Simulation summary

amorphous InGaZnO4 of low density (5.24 g/cm³), Zn atom (neighbours O at 1.87, 1.90 and 1.94 Å; nearest metal Ga at 3.12 Å; 3.5 Å from the defect) at interstitial H (charge +1; as a hydroxyl; nearest metals Zn at 2.5 Å, In at 2.7 Å, Ga at 3.2 Å, Ga at 3.4 Å and Zn at 3.5 Å) | r2SCAN (remark: such values missed their lab check; a learned potential made the glass) | QCC C_Q for Zn-67: 50.8 MHz | quadrupolar asymmetry parameter ηQ: 0.17
atomic Si adsorbed on Mo(110) precovered with 10.7 F per nm², 1.12 nm² cell | optB88-vdW//rev-vdW-DF2 (remark: the same calculation in rev-vdW-DF2 missed its lab check on clean surfaces; the layer rearranges into a higher form than its reference, and a lower one may exist; the layer has a lower arrangement that the search missed) | formation energy (reference species: SiH₄(g), H₂(g)): -0.59 eV | change in E_ads with respect to the pristine surface (positive = less strongly bound): 0.47 eV
dizirconium silicide [I4/mcm, no. 140], stoichiometric composition | RPBE + transition-state theory with r²SCAN vibrations (remark: the same calculation in r2SCAN missed its lab check on diffusion in compounds; a lower path may exist) | activation energy for net-transport (non-tracer) diffusion of whole formula units along the c axis at 300 °C: 5.07 eV | log10[Df.u. (cm² s⁻¹)] for net mass transport, not tracer diffusion, at 100 °C, ∥ c: -68.6 | log10[Df.u. (cm² s⁻¹)] for net mass transport, not tracer diffusion, at 300 °C, ∥ c: -44.7 | log10[Df.u. (cm² s⁻¹)] for net mass transport, not tracer diffusion, at 400 °C, ∥ c: -38.0
one Xe atom on unsupported monolayer graphene containing a six-atom ring vacancy with substitutional O at its 6 edge sites, at the penetration transition state | r²SCAN+rVV10 (remark: within the noise) | frozen-sheet imaginary wave number ν̃‡ along the reaction coordinate: 68 cm^-1
amorphous SiO_x network with stoichiometry x = 1.5 (represented by Si₄₄O₆₆), one H2 molecule | rev-vdW-DF2 on r²SCAN+rVV10 geometries (remark: not checked against measurements; the glass is a bond-switching model) | median of ETS − E_gas for permeation over 5 cells (TS: highest point of the easiest path through the glass, gas: free-gas reference state): 0.36 eV | activation energy for diffusion, from the most stable site to the top of the easiest path through the glass (median of 5 cells): 0.50 eV
two-atom system of uncharged S and Ba in free space, zero of energy at infinitely separated atoms, lowest electronic state obtained | scalar-relativistic MP2 (remark: not checked against measurements) | interaction energy at a separation of 0.4 Å: 2893.7 eV | interaction energy at a separation of 0.45 Å: 2106.2 eV | interaction energy at a separation of 0.5 Å: 1580.9 eV | interaction energy at a separation of 0.6 Å: 927.2 eV | interaction energy at a separation of 0.7 Å: 561.0 eV | interaction energy at a separation of 0.8 Å: 362.6 eV
BaGaGe [P6₃/mmc, no. 194], after r2SCAN structural relaxation | r²SCAN + SOC + Boltzmann transport with a constant relaxation time (remark: the same calculation in r2SCAN missed its lab check on Hall coefficients for a constant mean free path; a component's sign depends on the scattering that is assumed) | low-field Hall coefficient R0 for H ∥ a at T = 295 K: 0.977 ×10⁻¹⁰ m³/C | low-field ordinary Hall coefficient RH at 295 K for B ∥ c: -14.4 ×10⁻¹⁰ m³/C | ordinary Hall coefficient R0 in the weak-field limit at 295 K, averaged over directions (negative for electron-like carriers): -4.13 ×10⁻¹⁰ m³/C
amorphous HfO2 with 6.7 OH per nm², reaction C3H9OSi* + H2O → C3H10OSi + OH* at a full inhibitor layer of (diethylamino)trimethylsilane (bound by SiMe3(NEt2) + H* → SiC3H9* + C4H11N; 2.5 per nm²), 1.19 nm² cell, gas at 10 Pa | transition-state theory on HSE06-D3(BJ)//r²SCAN+rVV10 (remark: r2SCAN+rVV10 missed its lab check on layers' densities and losses; one patch of a glass that a learned potential made) | Arrhenius activation energy of the surface reaction starting from the adsorbed state at 250 °C: 0.83 eV | decadic logarithm of the rate coefficient in s⁻¹ for reaction out of the adsorbed state at 250 °C: 4.0 | log10(k_rev/s⁻¹) at 250 °C: 12.3 | log10 of the fraction of impinging molecules that react at 250 °C: -5.3
(101) surface of α-cristobalite SiO₂ bearing 2.4 trimethylsiloxy and 2.4 OH groups per square nanometer, N atom (in a molecule with no bond to the surface; bonded to 2 H and C; accepting an H bond from O, donating 2 H bonds to O) of intact adsorbed aniline, adsorption density 0.61 nm⁻² | HSE06 ΔSCF on r²SCAN+rVV10 geometries (remark: not checked against measurements; one of several forms of this termination) | ΔBE(N 1s) vs. N bonded to 2 H and C in C6H5NH2(g): -1.33 eV
Al(CH₃)₂ClF on Al-terminated γ-TiAl(110) | optB88-vdW//rev-vdW-DF2 (remark: the same calculation in rev-vdW-DF2 missed its lab check) | ΔEf (vs. Al(s), CH₄(g), HCl(g), HF(g), H₂(g)): -3.45 eV
the gas-phase dissociative ionization e⁻ + Hacnac → acnac⁺ (rearranged) + H + 2 e⁻, parent molecule: 4-methylamino-3-penten-2-one, acnac: the neutral radical of the 4-methylamino-3-penten-2-onato ligand | CCSD(T)//ωB97X-D3(BJ) | thermodynamic energy threshold E_thr at 0 K: 10.13 eV
the gas-phase dissociative electron attachment e⁻ + ZnH(NEt2) → Zn(NEt2) + H⁻ | r²SCAN-D4//ωB97X-D3(BJ) (remark: not checked against measurements) | thermodynamic energy threshold E_thr at 0 K: 2.76 eV
the gas-phase reaction Ir(iPr-amd)(chd) + H2 → IrH(chd) + HiPr-amd, chd: 1,3-cyclohexadiene, iPr-amd: N,N'-diisopropylacetamidinato | CCSD(T)//PBE0-D3(BJ) (remark: not checked against measurements) | enthalpy of reaction at 298 K: 164.6 kJ mol⁻¹
gallium vacancy near the heterointerface of pseudomorphic Al₀.₅Ga₀.₅N grown on GaN(0001), 6.0 Å deep in Al₀.₅Ga₀.₅N, from interface 2 (N-polar (0001̄) GaN against Al₀.₅Ga₀.₅N), 4-fold N coordinated | HSE06 (remark: one site in one model) | net spin moment of the cell at charge -3: 0.00 μ_B | minimum N–N distance across the vacancy (q = -3): 3.54 Å
gaseous Ag(PF3), name: (trifluorophosphine)silver | ωB97M-V without VV10//ωB97X-D3(BJ) (remark: not checked against measurements) | mean electronic polarisability at zero frequency: 13.6 Å^3
copper [Fm3̄m, no. 225], uniaxial tension along [111] superimposed on a constant hydrostatic pressure of 8 GPa, other stress components relaxed, stress and strain relative to the hydrostatic state | r2SCAN (remark: past the first instability in r2SCAN) | lateral strain ε_lat normal to the plane containing the load axis and [11̄0] at 27.5% longitudinal tensile strain: -3.6 % | lateral strain ε_lat normal to the plane containing the load axis and [11̄0] at 30% longitudinal tensile strain: -3.8 %